Calculated properties

r²SCAN gives Ti7Pt8ZnSi8 (F-43m) a crystal density of 8.98 g/cm3, an energy above the lowest-energy combination of other phases of 64 meV atom⁻¹, a cohesive energy per atom of 5.81 eV atom⁻¹ and a Fermi-level density of states of 0.62 per eV per atom.
r²SCAN gives intermetallic LaPd₂Sn (P2/m) a crystal density of 8.73 g/cm3, a cohesive energy per atom of 4.71 eV atom⁻¹ and a Fermi-level density of states of 0.548 per eV per atom.
r²SCAN gives BaZnO2 (I-42d) a crystal density of 6.20 g/cm3, an energy above the lowest-energy combination of other phases of 92 meV atom⁻¹ and a cohesive energy per atom of 4.47 eV atom⁻¹.
r²SCAN predicts that intermetallic Co₄Pt (I4/m) has a crystal density of 12.05 g/cm3, an energy above the lowest-energy combination of other phases of 58 meV atom⁻¹, a cohesive energy per atom of 4.95 eV atom⁻¹ and a Fermi-level density of states of 0.92 per eV per atom.
r²SCAN predicts that K2SrTeI2 (Ibam) has a crystal density of 3.62 g/cm3, an energy above the lowest-energy combination of other phases of 44 meV atom⁻¹ and a cohesive energy per atom of 3.15 eV atom⁻¹.
r²SCAN+rVV10 predicts that In3Te2Se2 (C2/m) has a crystal density of 6.44 g/cm3, an energy above the lowest-energy combination of other phases of 35 meV atom⁻¹, a cohesive energy per atom of 3.12 eV atom⁻¹ and a Fermi-level density of states of 0.21 per eV per atom.
r²SCAN gives Y₂Al₂C₃ (yttrium aluminum carbide) (R-3m) a crystal density of 4.55 g/cm3, an energy above the lowest-energy combination of other phases of -10 meV atom⁻¹ and a cohesive energy per atom of 5.95 eV atom⁻¹.
r²SCAN predicts that Si4Te5Se3 (I-4) has a crystal density of 2.22 g/cm3, an energy above the lowest-energy combination of other phases of 32 meV atom⁻¹ and a cohesive energy per atom of 3.37 eV atom⁻¹.